Computed values

compound  space group  case  method  remark  substitutional energy [eV]
Ga3In4N7  Cm  arsenic substituting for nitrogen (site 6 of 7), 1/21 substitution  mBEEF  doubtful: it includes the strain energy of another functional's geometry  1.85
FeCo2Si  Fm-3m  tin substituting for silicon, 1/8 substitution  PET-OMat-S (machine-learned potential)  -  1.71
ZnNi4U  F-43m  lithium substituting for zinc, 1/4 substitution  DFT-r2SCAN  -  0.46
Sc2La5Mg  I4mm  manganese substituting for magnesium, 1/4 substitution  MACE-MPA-0 (machine-learned potential)  doubtful: the cells may differ in a second way, such as a distortion that only some of them made, so their differences needn't come from the stated change  1.07
PtZr6Sb2  P31m  arsenic substituting for antimony, 1/12 substitution  DFT-HSE06  -  -0.49
AlZr6Te2  P31m  phosphorus substituting for tellurium, 1/6 substitution  MACE-MPA-0 (machine-learned potential)  -  -0.77
Ca2PtGe2  C2/m  Pb substituting for Ge (4-fold site), 1 in 12  PET-MAD-S 1.6 (machine-learned potential)  -  0.55
Zr3Hf4C7  Cm  nitrogen substituting for carbon (site 4 of 7), 1/21 substitution  DFT-PBEsol  -  -2.33
WTa2Zr2C5  C2/m  silicon substituting for carbon (next to 3 Ta and 3 Zr), 1/15 substitution  DFT-r2SCAN  -  3.49
wolframite-type GaTaO4  P2/c  Zn substituting for Ta, 1 in 4  DFT-r2SCAN  -  11.40
Pt3Ti2ZrSi3  P3m1  arsenic substituting for silicon (site 1 of 3), 1/12 substitution  DFT (LDA)  doubtful: it includes the strain energy of another functional's geometry  1.01
CdPb3SSe3  P1  copper substituting for cadmium, 1/4 substitution  DFT-HSE06  doubtful: it includes the strain energy of another functional's geometry  1.61
Co2YP2  P-3m1  carbon substituting for phosphorus, 1/12 substitution  DFT-HSE06  -  2.79
Al2Ga3N4P  Cm  lead substituting for gallium (next to 4 N), 1/9 substitution  DFT-PBEsol  -  3.22
USbS  P4/nmm  plutonium substituting for uranium, 1/8 substitution  DFT-PBEsol  -  -1.46
K2TeSe3  P21/c  arsenic substituting for selenium (site 3 of 3), 1/12 substitution  rVV10  doubtful: it includes the strain energy of another functional's geometry  0.56
Ru2Sc3Mg  P4/mmm  platinum substituting for ruthenium, 1/8 substitution  SevenNet-0 (machine-learned potential)  -  -1.68
Cu3SbS4  Pmn21  tellurium substituting for sulfur (site 3 of 3), 1/16 substitution  DFT-HSE06  -  0.63
Cs2VF4  I4/mmm  O substituting for F (next to 1 V), 1 in 20  DFT-HSE06  not the ground state; doubtful: it includes the strain energy of another functional's geometry  1.79
Pb2CdS2Se  I4/mmm  Al substituting for Pb, 1 in 10  DFT-r2SCAN  -  -0.02
L12 Pd3Ti  -  cadmium substituting for palladium, 1/24 substitution  vdW-DF3-opt1  doubtful: it includes the strain energy of another functional's geometry  1.57
NbCsCl6  R-3m  tin substituting for niobium, 1/4 substitution  DFT-r2SCAN  -  4.24
NiBaO3  P63mc  magnesium substituting for nickel, 1/6 substitution  DFT-HSE06  doubtful: it includes the strain energy of another functional's geometry  0.80
Al2Zn3Si3N8  Pm  oxygen substituting for nitrogen (site 6 of 8), 1/16 substitution  OFR2  doubtful: it includes the strain energy of another functional's geometry  -0.84